compound & system & theory & remark & result \\
\hline
dissociation of adsorbed CH$_3$CH(CH$_3$)NC(CH$_3$)NC(CH$_3$)CH$_3$ into CH$_3$CH(CH$_2$)NC(CH$_3$)NC(CH$_3$)CH$_3$* and H* on Al-terminated NiAl(100) & - & RPBE//rev-vdW-DF2 & - & activation energy (E$_a$) relative to the adsorbed reactant state 1.39 eV; transition-state level on the energy profile, with the gas-phase reactant as zero -0.38 eV \\
decomposition of surface-bound Ir(CH$_2$CHCH$_2$)(CO)$_3$ to surface-bound Ir(CH$_2$CHCH)(CO)$_3$ and hydrogen adatom on Ir(111) & - & RPBE//rev-vdW-DF2 & a bond is so stretched that an adsorbate may be little more than its pieces; a ligand is bound by another atom than usual; the barrier may be far too high, as the path may not begin at the reactant's lowest pose; it probably has a faster way to split & activation energy (E$_a$) relative to the adsorbed reactant state 0.83 eV \\
transfer of the cyclo[C(CHCH$_3$)CHCHCHCH] ligand from Rh(cyclo[C(CHCH$_3$)CHCHCHCH])(chd)* to the Rh(111) surface, leaving Rh(chd)* & chd: 1,3-cyclohexadiene & optB88-vdW//rev-vdW-DF2 & the same calculation in rev-vdW-DF2 missed its lab check; an adsorbate's ring lies on the surface, and has nearly left its metal & activation energy (E$_a$) relative to the adsorbed reactant state 0.62 eV \\
RuCl2(CO)3(ads) → RuCl(CO)3(ads) + Cl(ads) on Ru(0001) at an Al precoverage of 13.8 nm⁻² & slab area 1.02 × 10⁻¹⁴ cm² per cell & r²SCAN+rVV10//rev-vdW-DF2 & the same calculation in rev-vdW-DF2 missed its lab check on clean surfaces' barriers; an adsorbed state may be short-lived; it may split as it lands & activation energy (E$_a$) relative to the adsorbed reactant state 0.09 eV \\
reaction Ni(CH2CHCH2)(Cp)* → Ni(CH2CHCH2)* + (Cp)* on Ni-terminated δ-Ni2Si(100) (axes b < a < c) precovered with 2.9 N(CH3)2 per nm² & lateral cell area: 1.05 nm² & r²SCAN+rVV10//rev-vdW-DF2 & the same calculation in rev-vdW-DF2 missed its lab check on clean surfaces' barriers; the layer rearranges into a higher form than its reference, and a lower one may exist; an adsorbate's ring lies on the surface, and has nearly left its metal; the barrier may be too high, as the path starts above the reactants' lowest state & activation energy (E$_a$) relative to the adsorbed reactant state 1.02 eV \\
CoCl$_2$* ⟶ CoCl* + Cl* on a 9.0 nm⁻² Cl-precovered, Si-terminated CoSi$_2$(111) surface & lateral cell area: 1.12 nm² & RPBE//rev-vdW-DF2 & the surface itself rearranges; the layer rearranges into a higher form than its reference, and a lower one may exist; an adsorbed state may be short-lived; the saddle has no imaginary mode on a rigid slab; may include a further rebuilding of the surface; the saddle is mainly another motion than the bond's breaking; the reactant is unbound in this method, so this means little & activation energy (E$_a$) relative to the adsorbed reactant state 0.77 eV \\
scission of Si$_3$H$_8$* into SiH$_3$SiH$_2$* and SiH$_3$* on Si-terminated MoSi$_2$ (112) in its tetragonal form, precovered with 5.6 I atoms per nm² & lateral cell area: 1.24 nm² & rev-vdW-DF2 & this method missed its lab check on clean surfaces' barriers; the surface itself rearranges; the barrier may be far too high, as the path may not begin at the reactant's lowest pose; the layer rearranges into a higher form than its reference, and a lower one may exist; the search may have missed a lower arrangement of the layer; only an estimate, as no saddle converged & activation energy (E$_a$) relative to the adsorbed reactant state 2.52 eV \\
reaction MoH2Cp2* → MoHCp2* + H* on Mo(110) & - & RPBE//rev-vdW-DF2 & an adsorbate's ring lies on the surface, and has nearly left its metal; it probably has a faster way to split & activation energy (E$_a$) relative to the adsorbed reactant state 0.16 eV \\
dissociation of adsorbed CH$_3$NH$_2$ into CH$_2$NH$_2$* and H* on Al-terminated Ni$_2$Al$_3$(10$\bar{1}$1) & - & RPBE//rev-vdW-DF2 & - & activation energy (E$_a$) relative to the adsorbed reactant state 1.51 eV; transition-state level on the energy profile, with the gas-phase reactant as zero 0.71 eV \\
elementary step SiCl$_4$* → Cl* + SiCl$_3$* on an Si-terminated MnP-type RhSi(011) slab (lattice setting b < a < c) carrying 12.6 preadsorbed Si per nm² & lateral cell area: 1.58 nm² & r²SCAN+rVV10//rev-vdW-DF2 & the same calculation in rev-vdW-DF2 missed its lab check on clean surfaces' barriers; the search may have missed a lower arrangement of the layer; the saddle is mainly another motion than the bond's breaking & activation energy (E$_a$) relative to the adsorbed reactant state 0.56 eV; transition-state level on the energy profile, with the gas-phase reactant as zero 0.11 eV \\
the reaction SiH3CH3* → CH3* + SiH3* on Si-terminated NbSi2(10-12) precovered with 7.8 CH3O per nm² & 1.53 nm² cell & RPBE//rev-vdW-DF2 & the surface itself rearranges; an adsorbed state may be short-lived; the layer rearranges into a higher form than its reference, and a lower one may exist; only an estimate, as no saddle converged; the reactant is unbound in this method, so this means little & activation energy (E$_a$) relative to the adsorbed reactant state 3.52 eV \\
elementary step SiCl$_2$I* → SiCl$_2$* + I* on the Si-terminated (210) surface of HfSi (cell with b < c < a) & - & optB88-vdW//rev-vdW-DF2 & the same calculation in rev-vdW-DF2 missed its lab check & activation energy (E$_a$) relative to the adsorbed reactant state 0.08 eV \\
elementary step CH$_2$N* → CH$_2$* + N* at the Al/Ru-terminated (110) surface of RuAl & - & r²SCAN+rVV10//rev-vdW-DF2 & the same calculation in rev-vdW-DF2 missed its lab check; the slab's lower magnetic state isn't used & activation energy (E$_a$) relative to the adsorbed reactant state 1.66 eV \\
SiCl$_4$* → SiCl$_3$* + Cl* on Ni/Si-terminated NiSi(111) with 2.6 preadsorbed PF$_3$ per nm² & lateral cell area: 1.16 nm² & optB88-vdW//rev-vdW-DF2 & the same calculation in rev-vdW-DF2 missed its lab check on clean surfaces' barriers & activation energy (E$_a$) relative to the adsorbed reactant state 0.69 eV; transition-state level on the energy profile, with the gas-phase reactant as zero 0.14 eV; transition-state destabilization relative to the clean surface, both energies referenced to the gas (positive = less stable) 0.11 eV \\
CC(O)CC(CF$_3$)O* → CCCC(CF$_3$)O* + O* on Al/Cu-terminated θ-CuAl$_2$(101) & - & optB88-vdW//rev-vdW-DF2 & the same calculation in rev-vdW-DF2 missed its lab check; the surface itself rearranges & activation energy (E$_a$) relative to the adsorbed reactant state 0.96 eV \\